Simulation summary

atomic O adsorbed on Ru(0001) precovered with 1.3 chd per nm², 1.59 nm² cell, chd: 1,3-cyclohexadiene
functional: r2SCAN+rVV10//rev-vdW-DF2
remark: the same calculation in rev-vdW-DF2 missed its lab check on clean surfaces; the search may have missed a lower arrangement of the layer
E_f (vs. H2O(g), H2(g)): -0.70 eV

SiCl2CH3* on Mo(110)
functional: r2SCAN+rVV10//rev-vdW-DF2
remark: the same calculation in rev-vdW-DF2 missed its lab check; some starts fell apart, so it may be short-lived
E_form using CH4, SiH4, HCl and H2 gases as references: -3.69 eV

F_O in a-InGaZnO4, at an O site originally bonded to Ga at 1.88 Å, Zn at 2.06 Å, Ga at 2.15 Å, In at 2.18 Å, Fermi level at the conduction band minimum, against ½F2 and ½O2
functional: r2SCAN meta-GGA
remark: a learned potential made the glass; not checked against measurements; one site in one model; may include the glass's own relaxation
formation energy of the defect in the +1 charge state: -1.67 eV